Calculated properties

| formula | system | theory | remark | isotropic ¹⁷⁵Lu hyperfine coupling a [MHz] | anisotropic ¹⁷⁵Lu hyperfine constant b (A∥ = a + 2b) [MHz] |
|---|---|---|---|---|---|
| monoclinic HfO2 | Lu atom occupying a Hf lattice site complexed with a C atom occupying an O lattice site, charge +2, spin 1/2, on the O site with 3 Hf at a mean 2.08 Å, about C1 symmetry, nucleus: Lu with 6 O at 2.13 to 2.28 Å and 1 C at 2.65 Å, part of the defect, 2.65 Å from the atom with the most spin | DD-PBE0 on HSE06 geometries | the isotropic part lacks core polarization | -11.1 | 1.47 |